Computed values

Within PBEsol ΔSCF on HSE06 geometries, an N atom (bonded to 1 H at 1.03 Å and 3 Si at 1.91 to 1.95 Å; bonded to the added H; 0.8 Å into the 4H-SiC from the interface at the C face (000-1) of 4H-SiC) at interstitial H (charge +1; 0.2 Å into the amorphous SiO2 from the interface at the C face (000-1) of 4H-SiC) in a stack of nitrided SiO2 on the polar faces of 4H-SiC (remark: atoms' shifts narrowly missed their lab check; one small model of the interface) is found to have a N 1s chemical shift relative to the same atom in the absence of the defect of 2.52 eV, an initial-state component of the N 1s CLS vs. the same atom in the defect-free cell of 2.36 eV and a core-hole screening contribution to the N 1s shift with respect to the same atom in the absence of the defect of 0.16 eV. Within r2SCAN ΔSCF on r2SCAN+rVV10 geometries, an N atom (bonded to 2 C and Si) of intact adsorbed SiMe2(NMe2)2 on pristine GaAs (110) facet (coverage = 0.74/nm2) (remark: not checked against measurements) is found to have a N 1s binding energy shift relative to N bonded to 2 C and one Si in gas-phase SiMe2(NMe2)2 of 0.18 eV, an initial-state shift ΔE_init(N 1s) relative to N bonded to 2 C and Si in a free SiMe2(NMe2)2 molecule of 1.49 eV and a final-state (FS) component of the N 1s core-electron binding energy shift from N coordinated by 2 C and one Si in gas-phase bis(dimethylamino)dimethylsilane (BDMADMS) of -1.31 eV. Within HSE06 ΔSCF on r2SCAN+rVV10 geometries, an N atom (in C9H24N3Zr; bonded to 2 C and Zr; N-C 1.45 to 1.46 Å, N-Zr 2.07 Å) of the adsorbed product of the step O-H* + Zr(NEtMe)4 → O-Zr(NEtMe)3* + HNEtMe on am-Ta2O5 with a surface OH concentration of 4.7 per nm² (coverage = 0.79/nm2) (remark: not checked against measurements; one small patch, and a learned potential made the glass; the surface is metastable, as it has a lower form; the product may have lower forms) is found to have a N 1s core-level shift with respect to N bound to 2 C and Zr in gaseous Zr(NEtMe)4 of -0.66 eV. Within r2SCAN ΔSCF on r2SCAN+rVV10 geometries, an N atom (in C2H6N; bonded to 2 C, and to In of the surface) of the adsorbed product of the step SiMe3(NMe2) → SiMe3* + NMe2* on pristine InAs (110) facet (coverage = 0.64/nm2) (remark: not checked against measurements; the product may have lower forms) is found to have a N 1s core-level shift relative to N bonded to 2 C and one Si in gas-phase SiMe3(NMe2) of -2.18 eV, a N 1s BE shift (initial-state only, vs. N bound to 2 C and Si in TMSDMA gas) of 0.16 eV and a N 1s XPS shift, final-state part (ref. N bonded to 2 C and 1 Si in SiMe3(NMe2) gas) of -2.34 eV.